We ran GGA-PBE on the (11-20) facet of NaKGe7 (space group P3m1) (12.6 Å film) and found that its mean nearest-neighbour (NN) spacing is 2.711 angstrom, its extent of the slab's atomic coordinates along the surface normal is 12.54 angstrom and its separation of the closest pair of atoms is 2.508 angstrom.
When Nb3NaK2S9 (space group P3m1) is calculated with LDA (remark: doubtful: it includes the strain energy of another functional's geometry), the mixing enthalpy with respect to R3m KNbS3 and R3m NaNbS3 is 0.078 meV atom⁻¹.